Calculated properties

InGaAl2P4 (R3m), neutral P-on-Ga antisite, 32-atom cell, from the pure elements
functional: revPBE
remark: doubtful: it includes the strain energy of another functional's geometry
energy of formation: 2.40 eV

tetragonal Al₃PAs₂ (I-4m2), neutral phosphorus vacancy defect, vs. pure elements, 30 atoms/cell
functional: SevenNet-l3i5 (machine-learned potential)
energy of formation: 3.85 eV

MoSi2-type Hf₂Cu (I4/mmm), neutral copper vacancy defect, 27-atom host supercell, Hf-rich regime
functional: PBEsol
energy of formation: 0.74 eV

rhombohedral GeSi₂N₄ (R3m), neutral antisite germanium on the silicon sublattice (6-fold site), vs. pure elements, 28 atoms/cell
functional: PBE
remark: doubtful: it includes the strain energy of another functional's geometry
energy of formation: 2.79 eV

trigonal HfMoSe₃Te (P3m1), neutral antisite tellurium on the hafnium sublattice, vs. pure elements, 24 atoms/cell
functional: SCAN
remark: doubtful: it includes the strain energy of another functional's geometry
energy of formation: 3.60 eV

trigonal WMoSe₃Te (P3m1), neutral antisite selenium on the molybdenum sublattice, vs. pure elements, 24 atoms/cell
functional: rev-vdW-DF2
energy of formation: 4.64 eV

cubic K₂WCl₆ (Fm-3m), neutral hydrogen interstitial, vs. pure elements, 36 atoms/cell
functional: PBEsol
energy of formation: 2.81 eV

monoclinic ordered NiGe₀.₂₅Si₀.₇₅ (Pm), neutral silicon vacancy defect (next to 6 Ni and 2 Si), vs. pure elements, 32 atoms/cell
functional: r2SCAN+rVV10
remark: doubtful: it includes the strain energy of another functional's geometry
energy of formation: 2.21 eV

rhombohedral ordered ZnS₀.₅Se₀.₅ (R3m), neutral zinc vacancy defect (next to 1 S and 3 Se), vs. pure elements, 28 atoms/cell
functional: r²SCAN
energy of formation: 3.83 eV

calcite-type InBO₃, neutral boron vacancy defect, vs. pure elements, 40 atoms/cell
functional: SevenNet-0 (machine-learned potential)
energy of formation: 10.22 eV

W3MoSSe7 (P3m1), neutral S-on-Se antisite (site 7 of 7), 36-atom cell, from the pure elements
functional: rev-vdW-DF2
remark: doubtful: it includes the strain energy of another functional's geometry
energy of formation: -0.70 eV

rhombohedral Zn₂SnGeO₆ (R3), neutral tin vacancy defect, vs. pure elements, 40 atoms/cell
functional: PBEsol
energy of formation: 9.33 eV

Zn4Si3GeN8 (P1), neutral Si vacancy (site 2 of 3), 32-atom cell, from the pure elements
functional: PBEsol
remark: doubtful
energy of formation: 11.47 eV

orthorhombic ZrTi₂H₃ (Ama2), neutral titanium vacancy defect (site 1 of 2), vs. pure elements, 24 atoms/cell
functional: PBE
energy of formation: 2.34 eV

rhombohedral YTeF (R-3m), neutral fluorine vacancy defect, vs. pure elements, 24 atoms/cell
functional: PET-MAD-S 1.6+D3(BJ) (machine-learned potential)
energy of formation: 4.84 eV

orthorhombic ZrMoSi (Fmmm), neutral zirconium vacancy defect, vs. pure elements, 24 atoms/cell
functional: PBE
energy of formation: 1.76 eV

Ga5As3Sb2 (Cm), neutral Ga-on-Sb antisite (site 2 of 2), 30-atom cell, from the pure elements
functional: r²SCAN
energy of formation: 1.44 eV

orthorhombic GaAlPAs (Pmm2), neutral native arsenic interstitial, vs. pure elements, 32 atoms/cell
functional: r²SCAN
remark: doubtful: it includes the strain energy of another functional's geometry
energy of formation: 3.89 eV

Hf2CSn MAX phase (P63/mmc), neutral Hf vacancy, 32-atom cell, from the pure elements
functional: PBE
remark: doubtful: it includes the strain energy of another functional's geometry
energy of formation: 3.56 eV

KNaBr2F8 (I422), neutral Br interstitial, 24-atom cell, from the pure elements
functional: revPBE+D3(BJ)
remark: doubtful: it includes the strain energy of another functional's geometry
energy of formation: 1.22 eV

Zn3SSeTe (P3m1), neutral S interstitial, 36-atom cell, from the pure elements
functional: PBEsol
energy of formation: 1.24 eV

monoclinic YScSiO₅ (C2), neutral oxygen vacancy defect (site 9 of 10), vs. pure elements, 32 atoms/cell
functional: MACE-MPA-0 (machine-learned potential)
energy of formation: 6.21 eV

galena (PbS) (Fm-3m), neutral S vacancy, 32-atom cell, S-rich
functional: r²SCAN
remark: doubtful: it includes the strain energy of another functional's geometry
energy of formation: 2.81 eV

orthorhombic MnInAlO₄ (Imma), neutral oxygen vacancy defect (next to 2 Al, 1 In and 1 Mn), vs. pure elements, 28 atoms/cell
functional: PBEsol
remark: not the ground state
energy of formation: 4.74 eV

α-NaFeO2-type KBiS₂, neutral antisite bismuth on the sulfur sublattice, vs. pure elements, 28 atoms/cell
functional: r2SCAN+rVV10
remark: doubtful: it includes the strain energy of another functional's geometry
energy of formation: 3.12 eV

monoclinic Hf₃Zr₃CN₅ (Cm), neutral hafnium vacancy defect (site 1 of 3), vs. pure elements, 36 atoms/cell
functional: PBE
energy of formation: 4.71 eV

rhombohedral GaP (R-3m), neutral gallium vacancy defect, 28-atom host supercell, Ga-rich regime
functional: SevenNet-l3i5 (machine-learned potential)
energy of formation: 1.72 eV

hexagonal Ga₂AlN₃ (P6₃mc), neutral lithium interstitial, vs. pure elements, 48 atoms/cell
functional: revPBE
remark: doubtful: it includes the strain energy of another functional's geometry
energy of formation: 3.27 eV

alpha-SnS (Pnma), neutral Li interstitial, 32-atom cell, S-rich
functional: LDA
remark: doubtful: it includes the strain energy of another functional's geometry
energy of formation: -0.65 eV

monoclinic W₂Mo₂SeS₇ (Cm), neutral sulfur vacancy defect (site 1 of 7), vs. pure elements, 24 atoms/cell
functional: PBE
remark: doubtful: it includes the strain energy of another functional's geometry
energy of formation: 2.93 eV

rhombohedral ordered Mg₀.₅Cd₀.₅Se (R3m), neutral selenium vacancy defect (next to 3 Cd and 1 Mg), vs. pure elements, 28 atoms/cell
functional: LDA
remark: doubtful: it includes the strain energy of another functional's geometry
energy of formation: 2.99 eV

rhombohedral ordered Mg₀.₅Zn₀.₅O (R-3m), neutral antisite zinc on the magnesium sublattice, vs. pure elements, 28 atoms/cell
functional: PBE
remark: doubtful: it includes the strain energy of another functional's geometry
energy of formation: 2.86 eV